DFT results

Ba2As5P (space group Cm, no. 8)
functional: B3PW91
calculated band gap E_g: 1.4 eV

Ba2Ti5O9 (space group P4/mmm, no. 123), neutral missing Ti atom (6-fold site), 32-atom cell
functional: DFT-r2SCAN
mean outward relaxation of the nearest neighbours around the defect: 0.147 Å
maximum host-atom displacement: 0.314 Å

Rh2Cu5 (space group P-1), neutral H interstitial, 28-atom cell, Cu-rich
functional: PET-MAD-S 1.6 (machine-learned potential)
formation energy: 0.2 eV

In3Ga3Al2As8 (space group Cm), Si substituting for Al (site 1 of 2), 1 in 6
functional: DFT-PBEsol
remark: doubtful
substitution energy E_sub: 1.5 eV